{"compound": "Ge7WF32", "space_group": "R3m", "method": "optB86b-vdW", "remark": "the magnetic order is undecided", "maximum magnetic moment on an individual atom [μ_B]": 0.77, "magnetisation μ_0M [T]": 0.04, "E(lowest non-FM order) − E(FM) [meV per magnetic atom]": 3}
{"compound": "TaIrSi", "space_group": "Pnma", "system": "(210) surface", "method": "the study of adsorption in HSE06 (starting from r²SCAN's structures)", "adsorption energy E_ads of H at the HSE06 level [eV]": -0.794}
{"compound": "CuHg2AlS4 (101) surface", "space_group": "I-4", "method": "r2SCAN", "remark": "perhaps lowered by a distortion", "surface energy σ [J/m^2]": 0.48}
{"compound": "tungsten dioxydifluoride (WO2F2)", "space_group": "Pmc21", "method": "r²SCAN+rVV10", "volume per atom [Å³ per atom]": 19.2}
{"compound": "3R-tantalum disulphide", "method": "optB86b-vdW", "magnetization M [Bohr magnetons per atom]": 0.00}
{"compound": "Sn7WO16", "space_group": "Immm", "system": "(010) surface", "method": "PBEsol", "WF [eV]": 5.66}
{"compound": "ZrO2", "space_group": "Pca21", "system": "interstitial Ca", "method": "r²SCAN, against HSE06's band edges", "donor ionization energy [eV]": 0.96, "acceptor charge transition level referenced to the VBM [eV]": 4.75, "deepest defect transition level, from the nearer of the VBM and CBM [eV]": 1.25}
{"compound": "Sr5Ga6O14", "space_group": "P21/c", "system": "(010) surface", "method": "r2SCAN", "surface energy σ [J/m^2]": 1.02}
{"compound": "α-quartz SiO2", "space_group": "P3221", "method": "DD-r²SCANH", "calculated band gap [eV]": 10.52, "experiment": "band gap 9.0 eV (quartz, approximate)"}
{"compound": "CuCdAlTe3", "space_group": "I-42d", "system": "neutral Cd vacancy", "method": "r²SCAN+rVV10", "change in total supercell magnetisation on introducing a vacancy [μ_B]": 0.00}
{"compound": "K2Cu2SnTe4", "space_group": "Fmm2", "method": "r²SCAN+rVV10", "D_calc [g/cc]": 5.32, "E_hull (compound itself excluded from the hull) [meV atom⁻¹]": 22, "cohesive energy of the solid [eV atom⁻¹]": 3.17}
{"compound": "chalcopyrite cadmium silicon diphosphide (103) surface", "method": "r2SCAN", "surface energy σ [J/m^2]": 0.94}
{"compound": "Fe5Co (041) surface", "space_group": "Cmmm", "method": "r2SCAN", "surface energy σ [J/m^2]": 2.78}
{"compound": "Ga8Sb7N", "space_group": "F-43m", "method": "r2SCAN", "modulus of rigidity [GPa]": 25, "Young's modulus E [GPa]": 66}
{"compound": "AgBiMo2O8 (110) surface", "space_group": "C2/m", "method": "DD-RSH-CAM, as a correction to r²SCAN+rVV10", "IP (DD-RSH-CAM) [eV]": 7.51, "EA (DD-RSH-CAM) [eV]": 3.88}
{"compound": "Rb3Y(BO3)2", "space_group": "Pnnm", "method": "r2SCAN", "D_calc [g/cc]": 4.10, "E_hull (compound itself excluded from the hull) [meV atom⁻¹]": -12, "cohesive energy of the solid [eV atom⁻¹]": 5.63}
{"compound": "divanadium nitride (V2N)", "space_group": "P42/mnm", "method": "r2SCAN", "remark": "the magnetic order is undecided", "magnetization M [Bohr magnetons per atom]": 0.00}
{"compound": "ordered ZnTe0.5Se0.5 (100) surface", "space_group": "P-4m2", "method": "HSE06, as a correction to r²SCAN+rVV10", "HSE06 depth of the valence band maximum below the vacuum level [eV]": 5.78, "hybrid-functional (HSE06) electron affinity at the most stable facet [eV]": 3.74}
{"compound": "Zr6In2N (111) surface", "space_group": "Fm-3m", "method": "r2SCAN", "surface energy σ [J/m^2]": 1.54}
{"compound": "Cd8Sn4Ge4AsP15", "space_group": "P1", "method": "r²SCANh", "volume per atom [Å³ per atom]": 24.0}
{"compound": "3R-copper indium oxide", "method": "HSE06", "magnetization M [Bohr magnetons per atom]": 0.00}
{"compound": "Zn15PdO12S4", "space_group": "P1", "method": "r2SCAN", "volume per atom [Å³ per atom]": 13.6}
{"compound": "Pb2Bi2Po2S3", "space_group": "P-3m1", "method": "HSE06", "calculated min. direct gap [eV]": 0.62, "calculated E_g^SOC [eV]": 0.00}
{"compound": "Mg2ZnO3", "space_group": "P-3m1", "system": "point defect S_i", "method": "r²SCAN, against HSE06's band edges", "donor ionization energy [eV]": 3.19, "acceptor charge transition level referenced to the VBM [eV]": 4.92, "deepest defect transition level, from the nearer of the VBM and CBM [eV]": 1.78}
{"compound": "ZnInGaTe4", "space_group": "I-4", "method": "r²SCAN with spin-orbit coupling", "r²SCAN valence-band split-off gap Δ_so [eV]": 0.833, "VBM spin splitting (r2SCAN) [meV]": 0.000, "coefficient of the k-linear term in the valence-band-edge spin splitting calculated with r2SCAN [eV Å]": 0.20, "Rashba contribution to the spin texture at the valence band edge (r2SCAN) [%]": 0.00, "r2SCAN spin splitting at the conduction band minimum [meV]": 0.000}
{"compound": "FePd6Au (112) surface", "space_group": "P4/mmm", "method": "r2SCAN", "molecular H2S adsorption energy (DFT, r2SCAN) [eV]": -0.76}
{"compound": "In2GeSe (211) surface", "space_group": "I-42d", "method": "r²SCAN+rVV10", "surface energy σ [J/m^2]": 0.65}
{"compound": "galena (lead monosulfide)", "system": "(100) face", "method": "r2SCAN", "E_vac − E_VBM [eV]": 4.41, "experiment": "PbS (Fm-3m): ionisation energy 5 eV (photoemission threshold)"}
{"compound": "Pb3TiO5", "space_group": "P21", "system": "Cr on Ti's site", "method": "the study of a defect (r²SCAN, along one configuration coordinate)", "full width at half height of the defect luminescence band at room temperature [eV]": 0.62, "Huang-Rhys factor of the defect": 11.0}
{"compound": "La2Cu2Al", "space_group": "Immm", "method": "r2SCAN", "magnetization M [Bohr magnetons per atom]": 0.00}
{"compound": "Yb3Fe5O12", "space_group": "Ia-3d", "method": "r2SCAN", "volume per atom [Å³ per atom]": 11.5}
{"compound": "Dy2GaSi", "space_group": "Amm2", "method": "r2SCAN", "volume per atom [Å³ per atom]": 22.5}